Calculated properties

amorphous In-Zn-O with In:Zn = 1:3, Zn atom (bonded to 4 O; 2.95 Å from the defect) at interstitial H (charge -1; as a hydroxyl; nearest metals Zn at 2.6 Å, In at 2.7 Å, In at 2.8 Å, Zn at 2.9 Å and Zn at 2.9 Å) by HSE06 on r²SCAN geometries (remark: such values missed their lab check; a learned potential made the glass; it may ionize in a larger cell; metals trap two of the electrons, and in HSE06 such forms are almost never as stable as charge +1) -> zinc-67 quadrupolar coupling C_Q -29.7 MHz
MgRuSn4 [I4/mcm, No. 140], r2SCAN structure by PBEsol + Boltzmann transport with a constant mean free path (remark: not checked against measurements) -> three-axis average of the transverse orbital MR at a field-mean free path product of 100 T nm 5.2 %, three-axis average of the transverse orbital MR at a field-mean free path product of 1000 T nm 130 %, longitudinal orbital magnetoresistance Δρ/ρ at Bℓ = 100 T nm, averaged over three axes 2.3 %, longitudinal orbital magnetoresistance Δρ/ρ at Bℓ = 1000 T nm, averaged over three axes 27 %
an extra Ba atom in amorphous Al2O3, charge +2, mean over cells by DFT (r2SCAN) (remark: a learned potential made the glass) -> Bader charge of Ba in the initial state of the migration 1.59 e, net spin moment at the start of migration 0 μ_B, d_NN(Ba) in the initial state of migration 2.56 angstrom, E_strain(IS) of the amorphous host, migration 1.84 eV
V/N co-substituted polar orthorhombic Hf0.5Zr0.5O2, V at 6.25% of the cation sublattice and N at 3.12% of the anion sublattice, stress-free, one quasi-random Hf15Zr15V2O62N2 cell, uniform polarization reversal through the tetragonal structure by DFT (r2SCAN) (remark: the same calculation in r2SCAN+rVV10 missed its lab check; real films switch at far lower fields) -> E_c,int from the path's maximum slope, forward direction 10.7 MV/cm, E_c,int from the path's maximum slope, backward direction 14.7 MV/cm